formula	symmetry	case	functional	remark	E_strain [meV/atom]	average in-plane stress (tensile positive) [GPa]
SiC	Pmm2, #25	+1.5% (100) biaxial strain	SevenNet-0 (machine-learned potential)	doubtful: it relaxed to a cell whose proportions differ from the given one's by over 8%	4.349	4.296